amorphous SiO2 bearing 4.1 silicon-bound CH3 groups per square nanometer, C atom (in a molecule with no bond to the surface; bonded to 3 H and O; one of 3 alike) of intact adsorbed Si(nPr)(OMe)3, adsorbed at an areal density of 0.69/nm² | r²SCAN+rVV10 (remark: one small patch, and a learned potential made the glass) | r(C-H) 1.09 Å | r(C-O) 1.42 Å | z − z(top heavy atom of the adsorbate-free surface) 1.8 Å